| crystal | symmetry | theory | formation energy [eV per atom] |
|---|---|---|---|
| Ra3Si6O9N4 | P3 | r2SCAN meta-GGA | -2.59 |
| Y3Au4Ge2 | C2/m | r2SCAN meta-GGA | -0.88 |